* CoNi₃Si₈ (space group Cmmm), +1.6% uniaxial strain along [010], other dimensions held: GFN1-xTB (tight binding) energy relative to the unstrained cell 1.243 meV/atom, uniaxial stress, positive in tension 1.692 GPa
* WMo3N4 (space group P-6m2), -1.5% biaxial strain in the (0001) plane: MACE-MPA-0 (machine-learned potential) energy relative to the unstrained cell 12.93 meV/atom, mean in-plane stress, positive in tension -14.48 GPa
* Ge₂As₂Te₅ (space group P3̄m1), -1% uniaxial strain along [11-20]: rev-vdW-DF2 energy relative to the unstrained cell 0.657 meV/atom, uniaxial stress, positive in tension -0.772 GPa
* ScInGa₂O₆ (space group R3), -1.5% biaxial strain in the (0001) plane: PET-OMAD-S (machine-learned potential) energy relative to the unstrained cell 5.814 meV/atom, mean in-plane stress, positive in tension -5.841 GPa
* ordered Ge₂.₅Si₀.₅N₄ (space group R3̄m), -2.4% uniaxial strain along [1-100]: LDA energy relative to the unstrained cell 8.508 meV/atom, uniaxial stress, positive in tension -12.24 GPa
* TaNbCN (space group P6₃mc), +0.8% biaxial strain in the (0001) plane: PET-OMat-S (machine-learned potential) energy relative to the unstrained cell 2.259 meV/atom, mean in-plane stress, positive in tension 3.966 GPa
* In₂Ga₂PAs₃ (space group Pm), -3.6% biaxial strain in the (001) plane: PET-OMat-S (machine-learned potential) energy relative to the unstrained cell 24.35 meV/atom, mean in-plane stress, positive in tension -4.235 GPa
* La₂Ti₂O₇ (space group Cmc2₁), -1% biaxial strain in the (010) plane: SevenNet-l3i5+D3(BJ) (machine-learned potential) energy relative to the unstrained cell 2.721 meV/atom, mean in-plane stress, positive in tension -3.530 GPa
* Y3Sc3InN7 (space group R3m), +0.75% biaxial strain in the (0001) plane: PET-OMat-S (machine-learned potential) energy relative to the unstrained cell 1.714 meV/atom, mean in-plane stress, positive in tension 2.779 GPa
* ordered NaCl₀.₅Br₀.₅ (space group R3̄m), -1% biaxial strain in the (10-10) plane: MACE-MPA-0+D3(BJ) (machine-learned potential) energy relative to the unstrained cell 0.683 meV/atom, mean in-plane stress, positive in tension -0.469 GPa
* Cd2PI (space group R3m), -1.5% biaxial strain in the (0001) plane: PBE+D3(BJ) energy relative to the unstrained cell 4.848 meV/atom, mean in-plane stress, positive in tension -1.548 GPa
* CoAg (space group P3m1), -1.5% biaxial strain in the (0001) plane, other dimensions held: EAM (force field) energy relative to the unstrained cell 6.985 meV/atom, mean in-plane stress, positive in tension -5.411 GPa
* NbOsO₄ (space group Cmmm), +2% uniaxial strain along [100]: MACE-MPA-0 (machine-learned potential) (remark: doubtful: it relaxed to a cell whose proportions differ from the given one's by over 8%) energy relative to the unstrained cell 2.536 meV/atom, uniaxial stress, positive in tension 3.563 GPa
* ordered Ge₀.₇₅Si₀.₂₅O₂ (space group R3̄), +1.6% uniaxial strain along [1-100], other dimensions held: MACE-MPA-0 (machine-learned potential) energy relative to the unstrained cell 3.166 meV/atom, uniaxial stress, positive in tension 7.185 GPa
* ordered Ge₀.₇₅Si₀.₂₅ (space group P6̄m2), -1% uniaxial strain along [0001]: PBE energy relative to the unstrained cell 1.089 meV/atom, uniaxial stress, positive in tension -1.493 GPa
* delta-Ni₂Si, +3% biaxial strain in the (001) plane: PET-MAD-S 1.6 (machine-learned potential) energy relative to the unstrained cell 16.26 meV/atom, mean in-plane stress, positive in tension 7.666 GPa
* Zn₂GaAl₃O₈ (space group Cm), +1.6% biaxial strain in the (100) plane: SevenNet-0 (machine-learned potential) energy relative to the unstrained cell 5.553 meV/atom, mean in-plane stress, positive in tension 5.154 GPa
* anatase-type ZrO₂, +3% uniaxial strain along [001]: PBEsol energy relative to the unstrained cell 4.720 meV/atom, uniaxial stress, positive in tension 3.703 GPa
* In₂GaAlO₆ (space group Cm), +2.4% uniaxial strain along [100]: PBE energy relative to the unstrained cell 1.813 meV/atom, uniaxial stress, positive in tension 2.129 GPa
* cubic BaZrO₃, -1% uniaxial strain along [111]: PBEsol energy relative to the unstrained cell 1.024 meV/atom, uniaxial stress, positive in tension -2.244 GPa
* ordered Al₀.₅Ga₁.₅O₃ (space group Cm), -0.75% biaxial strain in the (001) plane: GFN1-xTB (tight binding) energy relative to the unstrained cell 1.007 meV/atom, mean in-plane stress, positive in tension -1.968 GPa
* ZrTiN2 (space group R-3m), -3.6% uniaxial strain along [11-20], other dimensions held: PET-OMAD-S (machine-learned potential) energy relative to the unstrained cell 19.04 meV/atom, uniaxial stress, positive in tension -16.91 GPa
* Cs2BaSnI6 (space group P4/m), +1% biaxial strain in the (001) plane: PET-MAD-S 1.6 (machine-learned potential) energy relative to the unstrained cell 0.872 meV/atom, mean in-plane stress, positive in tension 0.265 GPa
* In₂SbBi (space group P2₁/m), +0.8% biaxial strain in the (001) plane: PBEsol (remark: doubtful) energy relative to the unstrained cell 0.538 meV/atom